| compound | symmetry | system | functional | phonon frequency at 50% of cumulative κ_lat (grain size 100 nm) [cm-1] | phonon frequency at 90% of cumulative κ_lat (grain size 100 nm) [cm-1] |
|---|---|---|---|---|---|
| tantalum oxide (TaO2) | I4_1/a | 300 K | r²SCAN | 87 | 258 |
| FeGeMoO6 | P4_2nm | 600 K | r2SCAN+U | 112 | 278 |
| gadolinium manganese gallium sulfide (Gd3MnGaS7) | P6_3 | 300 K | r²SCAN | 39 | 100 |
| NiGaO3 | P-1 | at 600 K | r2SCAN+U | 111 | 278 |
| YNb3S6 | P63/mcm | at 600 K | r²SCAN | 89 | 178 |
| MoO5P | P4/n | 300 K | r2SCAN+U+rVV10 | 98 | 343 |
| UNd3O6Cl3 | P6_3/m | 600 K | r²SCAN | 54 | 453 |
| columbite-type V2ZnO6 | - | 600 K | r²SCAN | 81 | 418 |